an Al vacancy near the interface of SiO2 on the polar faces of Al0.25Ga0.75N (3.9 Å into the Al0.25Ga0.75N from interface 2, the N face, (000-1), of Al0.25Ga0.75N against SiO2, at a site bonded to 4 N) was studied in HSE06 (remark: one site in one model; a metastable level; the defect moves or rebonds away from this site; not converged with the cell's size; this method missed its lab check), where its +3/+2 trap level above the Al₀.₂₅Ga₀.₇₅N valence band edge equals 1.22 eV, its trap depth below the Al₀.₂₅Ga₀.₇₅N conduction band edge, +3/+2 transition equals 2.50 eV, its +3/+2 trap level above the valence band edge of amorphous SiO₂ equals 2.15 eV and its energy from the +3/+2 transition level up to the amorphous SiO₂ CBM equals 5.32 eV.
Within HISS, a vacancy on the Ga site near the interface of Si₃N₄ on both polar surfaces of Al₀.₂₅Ga₀.₇₅N (Al₀.₂₅Ga₀.₇₅N side of interface 1 with Si₃N₄ (Al₀.₂₅Ga₀.₇₅N(0001), metal polarity), distance 3.2 Å) (remark: one site in one model; the same calculation in HSE06 missed its lab check) is found to have a 0/-1 trap level above the Al₀.₂₅Ga₀.₇₅N valence band edge of 2.07 eV, a -1/-2 trap level above the Al₀.₂₅Ga₀.₇₅N valence band edge of 2.43 eV and a -2/-3 trap level above the Al₀.₂₅Ga₀.₇₅N valence band edge of 2.87 eV.
Within r2SCAN, substitutional N on the O site near the interface of Al₂O₃ on Al₀.₂₅Ga₀.₇₅N(0001) (N-face (000-1) Al₀.₂₅Ga₀.₇₅N/a-Al₂O₃ interface 2, site 1.7 Å into the Al₂O₃, bonded to 3 Al) (remark: one site in one model; one charge is only metastable; the glass itself may hold the carrier; the same calculation in HSE06 missed its lab check) is found to have a +1/0 trap level above the Al₀.₂₅Ga₀.₇₅N valence band edge of -0.31 eV.